Calculated properties

* HfTi2ZrO8 (Imm2): DFT (PBEsol) (remark: without LO-TO splitting) ω_max(Γ) 796 cm^-1
* cobalt distannide (CoSn2) (I4/mcm), +2.4% uniaxial strain along [100]: DFT (r2SCAN) (remark: without LO-TO splitting) ω_max(Γ) 223 cm^-1
* tetraarsenic triselenide (As4Se3) (R-3m), at 1.5 GPa: r2SCAN+D3(BJ) (remark: without LO-TO splitting) ω_max(Γ) 284 cm^-1
* Pd9InSb2 (P-3m1): DFT (PBEsol) (remark: without LO-TO splitting) ω_max(Γ) 204 cm^-1
* HfTiMnNi (P4mm), on the lattice of HfTiMnRh: hybrid DFT (HSE06) (remark: without LO-TO splitting) ω_max(Γ) 300 cm^-1
* Fe2AlGa3O8 (R-3m): MACE-MPA-0 (machine-learned potential) (remark: not the ground state; without LO-TO splitting) ω_max(Γ) 661 cm^-1
* CaFe2Al3 (P4/mmm), +2.25% shear strain between [110] and [001]: hybrid DFT (HSE06) (remark: without LO-TO splitting) ω_max(Γ) 347 cm^-1
* LaPdZn2Si (I4mm): DFT (PBEsol) (remark: without LO-TO splitting) ω_max(Γ) 329 cm^-1
* KBa2TlI6 (R3): PET-MAD-S 1.6 (machine-learned potential) (remark: without LO-TO splitting) ω_max(Γ) 107 cm^-1
* BaMgCu (P-6m2): hybrid DFT (HSE06) (remark: without LO-TO splitting) ω_max(Γ) 191 cm^-1
* Ti3Co (Immm), +4.5% shear strain between [100] and [001]: MEAM (force field) (remark: doubtful: it relaxed to a cell whose proportions differ from the given one's by over 8%; without LO-TO splitting) ω_max(Γ) 320 cm^-1
* ScAu2Ga (Fm-3m): BEEF-vdW (remark: without LO-TO splitting) ω_max(Γ) 176 cm^-1